Simulation summary

formula	symmetry	system	theory	result
Sr3Al2O6	R3c	temperature: 300	Boltzmann equation in r²SCAN	isotropic average of the lattice thermal conductivity tensor at 300 K (Boltzmann transport, r2SCAN meta-GGA) 1.05 W m-1 K-1; mode-averaged phonon linewidth normalized by frequency at 300 K with the r2SCAN meta-GGA 6.4 %; r2SCAN coherence fraction κC/(κP + κC) at 300 K 65 %
TiV2C3	P-3m1	-	r²SCAN	phonon-limited resistivity at 300 K along the most conductive direction (r2SCAN) 47.61 μΩ-cm; maximum-to-minimum directional resistivity ratio from the r²SCAN functional 1.10; ρph(77 K) from Ziman's formula with r2SCAN 4.23 μΩ-cm; r2SCAN phonon-limited TCR at 300 K 0.430 % per K; r2SCAN Drude scattering time τ at 300 K 5.5 fs; r2SCAN plasma frequency 4.25 eV
TiNiPb	P-4m2	(101) surface, no spin	GGA-PBEsol	surface energy γ 1.71 J/m^2
Sr2YSb3Te8	C2/m	-	r²SCAN+rVV10	magnetic moment 0.00 μB per atom